Formula & System & Method & Remark & Core-level Ru 3d5/2 binding-energy shift (relative to the substrate's own line) [eV] \\
\hline
bare RuAl(110) surface & surface Ru atom (bonded to 6 Al and 4 Ru, and to C and Co of the adsorbate; 0.2 Å above the adsorbate-free surface's top heavy atom; one of 2 alike) beside reacted dicobalt hexacarbonyl tert-butylacetylene (split into C10H9Co2O4 (on Al and Ru), 2 × CO (on Ru) and H (on Ru)), 1.00 nm⁻² coverage & RPBE ΔSCF on r2SCAN+rVV10 geometries & its lab check passed, but had no case like this; other products may be lower & 0.70 \\